DFT results

* In4SbTe3 in I4/mmm, (100) facet, 9.2 Å thick: r2SCAN meta-GGA (remark: doubtful) density of states within about 0.2 eV of the Fermi level 0.364 states/eV per atom
* NiCu in I41/amd, (001) facet, 8.7 Å thick: r2SCAN meta-GGA density of states within about 0.2 eV of the Fermi level 0.932 states/eV per atom, spin polarisation near the Fermi level -74.88 %, largest spin moment on one atom 0.731 μB